| compound | functional | remark | Ta–N bond length in the adsorbate [angstrom] | N–H bond length in the adsorbate [angstrom] |
|---|---|---|---|---|
| Ta(HF)(NH)F2 adsorbed on (10-11)-oriented ε-TaN terminated by nitrogen atoms | rev-vdW-DF2 | some starts fell apart, so it may be short-lived | 2.02 | 1.03 |